| Crystal | Space group | System | Method | Magnetic moment per atom [μB per atom] |
|---|---|---|---|---|
| tetragonal BaCo2O6Sr2 | No. 139 | - | r2SCAN | 0.00 |
| trigonal HgMnS2 | No. 156 | lattice parameters set to CdMnS2 values | PBE | 1.25 |
| MnFe2NiO6 | P-1 | - | PBE+U | 0.10 |
| trigonal S4Se4Sn3V | No. 164 | - | LDA | 0.09 |